Calculated properties

Compound & Symmetry & Case & Method & Result \\
\hline
Sm$_3$SbO$_7$ & Cmcm & - & r2SCAN meta-GGA & rms displacement along one axis at 0 K (Sm) 0.033 Å; rms displacement along one axis at 0 K (Sb) 0.028 Å; rms displacement along one axis at 0 K (O) 0.057 Å \\
BeSnN$_2$ & Pna2$_1$ & at 600 kelvin & r2SCAN meta-GGA & lattice thermal conductivity 8.0 W/(m K); isotopically pure lattice thermal conductivity 8.3 W/(m K); lattice thermal conductivity in 100 nm grains 5.2 W/(m K); lattice thermal diffusivity 2.4 mm²/s; isochoric heat capacity 3.35 MJ/(m³ K); heat capacity weighted anharmonic linewidth percent of frequency 1.5 \\